Calculated properties

Crystal & Symmetry & Functional & Remark & Ratio of bulk modulus to shear modulus & Speed of sound (longitudinal) [km/s] & v_t [km/s] & Mean acoustic wave velocity [km/s] & Debye temperature (Θ_D) [K] & Minimal lattice thermal conductivity (k_min) [W m-1 K-1] \\
\hline
LaRuAl3 & P6_3/mmc, no. 194 & r2SCAN & metallic, and in good metals electrons carry most of the heat & 1.58 & 5.71 & 3.35 & 3.71 & 405 & 0.93 \\
BaCa3Ir & Pm-3m, no. 221 & r2SCAN & metallic, and in good metals electrons carry most of the heat & 1.88 & 3.59 & 2.00 & 2.23 & 200 & 0.38 \\
BaSnB12 & Fm-3m, no. 225 & r2SCAN & - & 1.40 & 8.41 & 5.09 & 5.62 & 757 & 2.1 \\
ordered Mg2Sn0.75Si0.25 & Pm-3m, no. 221 & r2SCAN & - & 1.24 & 5.57 & 3.48 & 3.83 & 392 & 0.82 \\
Zn4Al & R-3m, no. 166 & r2SCAN & metallic, and in good metals electrons carry most of the heat & 5.06 & 4.12 & 1.63 & 1.85 & 224 & 0.68 \\
SrAu3Al2 & Pnma, no. 62 & r2SCAN & metallic, and in good metals electrons carry most of the heat & 2.61 & 3.60 & 1.81 & 2.03 & 220 & 0.53 \\
Ca2NH (calcium nitride hydride) & Fd-3m, no. 227 & r2SCAN & - & 1.35 & 6.88 & 4.20 & 4.64 & 549 & 1.3 \\
Rb3GePSe7 & P-1 & r2SCAN+rVV10 & - & 1.98 & 2.60 & 1.43 & 1.59 & 150 & 0.30 \\
GaCrRuO6 & P4_2nm, no. 102 & r2SCAN+U & - & 2.24 & 8.04 & 4.25 & 4.75 & 656 & 2.0 \\
ordered Sr0.5Ca0.5 & P4/mmm, no. 123 & r2SCAN & metallic, and in good metals electrons carry most of the heat & 2.18 & 3.29 & 1.76 & 1.96 & 159 & 0.28 \\
C6H4Cl2CuN2 & P2_1/c, no. 14 & r2SCAN+rVV10 & - & 2.86 & 3.27 & 1.60 & 1.80 & 227 & 0.65 \\
CuNiSbS4 & Imma, no. 74 & r2SCAN & - & 1.94 & 5.50 & 3.04 & 3.39 & 381 & 0.92 \\